First-principles data

With r²SCAN ΔSCF on r²SCAN+rVV10 geometries, we obtain for a Zn atom (in HOZn; bonded to O, and to 2 O of the surface) of the adsorbed product of the step O-ZnMe* + H2O → O-Zn(OH)* + CH4 (earlier: ZnMe2 binds at O-H and loses Me as CH4) on hydroxylated wz-ZnO(0001) (5.6 μ-OH nm⁻²) (areal coverage of 0.92 per square nanometer) (remark: its lab check passed, but had no case like this; the slab has an unscreened polarization field; the slab's own field lowers the top's lines by roughly 0.2 eV against the substrate's; the product may have lower forms) a core-level Zn 2p3/2 binding-energy shift (relative to the substrate's own line) of 1.07 eV and an initial-state part of the Zn 2p3/2 shift (relative to the substrate's own line) of 0.99 eV.
With r²SCAN ΔSCF on r²SCAN+rVV10 geometries, we obtain for a Zn atom (in C2H5Zn; bonded to C, and to 2 Ti of the surface) of the adsorbed product of the step ZnEt2 → ZnEt* + Et* on clean TiN(100) surface (areal coverage of 0.86 per square nanometer) (remark: not checked against measurements; the product may have lower forms) a core-level Zn 2p3/2 binding-energy shift (relative to Zn bonded to 2 C in gaseous ZnEt2, after adding the adsorbate-free surface's work function) of -4.29 eV, an initial-state part of the Zn 2p3/2 shift (relative to Zn bonded to 2 C in gaseous ZnEt2, after adding the adsorbate-free surface's work function) of -1.46 eV and a final-state (screening) part of the Zn 2p3/2 shift (relative to Zn bonded to 2 C in gaseous ZnEt2, after adding the adsorbate-free surface's work function) of -2.83 eV.